Computed values

According to HISS, GaSn$_3$ (Pm-3m) (lattice fixed to that of Cu$_3$Ga) (remark: doubtful) has an avg. Fermi velocity v$_F$ of 15.81 10⁵ m/s.

According to PBEsol, IrRu (P-3m1) (-1% (0001) biaxial strain) has an avg. Fermi velocity v$_F$ of 5.282 10⁵ m/s, an E$_{strain}$ of 6.575 meV/atom and a mean biaxial stress (tension positive) of -7.671 GPa.

According to rSCAN, AgCuSnY (F-43m) (remark: doubtful) has an avg. Fermi velocity v$_F$ of 8.717 10⁵ m/s.

At the PBEsol level, Er$_2$STe (R-3m) shows an avg. Fermi velocity v$_F$ of 0.589 10⁵ m/s, a spin polarization near the Fermi level of -91.86 % and a largest atomic spin magnetic moment of 2.349 μ_B.

According to r²SCAN, AlAuPt$_2$ (P4/mmm) (remark: doubtful) has an avg. Fermi velocity v$_F$ of 10.58 10⁵ m/s.

At the PBEsol level, MnPd (P4/mmm) (P = 3 GPa) (remark: not the ground state) shows an avg. Fermi velocity v$_F$ of 5.340 10⁵ m/s, a spin polarization near the Fermi level of -42.02 % and a largest atomic spin magnetic moment of 3.701 μ_B. Measurements on MnPd (CuAuI type, P4/mmm) at ambient pressure find an ordered moment of 4.4 μB (for Mn, 298 K, neutron diffraction).

At the PBEsol level, L12 AgPt$_3$ (Pm-3m) (+1% uniaxial strain parallel to [110]) shows an avg. Fermi velocity v$_F$ of 4.297 10⁵ m/s, an E$_{strain}$ of 0.748 meV/atom and a uniaxial stress (+ tensile, − compressive) of 1.693 GPa.

At the LDA level, Ni3Ga (I4/mmm) (+1.5% uniaxial strain along [110]) shows an avg. Fermi velocity v$_F$ of 1.886 10⁵ m/s.

At the HSE06 level, B11 AgTi (remark: doubtful) shows an avg. Fermi velocity v$_F$ of 7.239 10⁵ m/s.

At the r²SCAN level, AgSbTl$_2$ (Amm2) (remark: doubtful) shows an avg. Fermi velocity v$_F$ of 7.733 10⁵ m/s.

According to optB88-vdW, iodine (I4/mmm) (remark: doubtful) has an avg. Fermi velocity v$_F$ of 11.74 10⁵ m/s.

According to HSE06, L12 Cu3Au (Pm-3m) (remark: doubtful) has an avg. Fermi velocity v$_F$ of 11.62 10⁵ m/s.

At the PBEsol level, MoPt3 (Pm-3m) (+1.5% biaxial strain in the (001) plane, other dimensions held) (remark: doubtful) shows an avg. Fermi velocity v$_F$ of 3.027 10⁵ m/s.

At the PBEsol level, Cu$_3$Pt (Pmm2) (remark: doubtful) shows an avg. Fermi velocity v$_F$ of 6.312 10⁵ m/s.

At the LDA level, GePtSiV (P4mm) (remark: doubtful) shows an avg. Fermi velocity v$_F$ of 3.310 10⁵ m/s.

According to r²SCAN, tetra-auricupride (AuCu) (+1.6% uniaxial strain parallel to [110]) (remark: doubtful) has an avg. Fermi velocity v$_F$ of 10.39 10⁵ m/s.

According to HSE06, Au2CuP (P4/mmm) (remark: doubtful) has an avg. Fermi velocity v$_F$ of 8.713 10⁵ m/s.

At the r2SCAN+D3(BJ) level, AsGa$_2$P (P4/mmm) (lattice fixed to that of In$_2$PAs) shows an avg. Fermi velocity v$_F$ of 6.676 10⁵ m/s.

According to revTPSS, Au$_2$GaMg (Fm-3m) (lattice fixed to that of MgAu$_2$Al) (remark: doubtful) has an avg. Fermi velocity v$_F$ of 11.38 10⁵ m/s.

At the PBEsol level, Si2CGe (C2/m) shows an avg. Fermi velocity v$_F$ of 7.333 10⁵ m/s.

At the LDA level, LiPt$_2$Zr (P4/mmm) (lattice fixed to that of LiNbPt$_2$) (remark: doubtful) shows an avg. Fermi velocity v$_F$ of 5.909 10⁵ m/s.

According to SOGGA11, MoNb$_2$Ru (Fm-3m) (remark: doubtful) has an avg. Fermi velocity v$_F$ of 3.461 10⁵ m/s.

At the PBEsol level, PdNi2 (P-3m1) shows an avg. Fermi velocity v$_F$ of 2.548 10⁵ m/s, a spin polarization near the Fermi level of -77.37 %, a largest atomic spin magnetic moment of 0.736 μ_B and an orbital moment of the most magnetic element of 0.064 μ_B.

At the HSE06 level, CdSc$_2$Zr (P4/mmm) (remark: doubtful) shows an avg. Fermi velocity v$_F$ of 3.889 10⁵ m/s.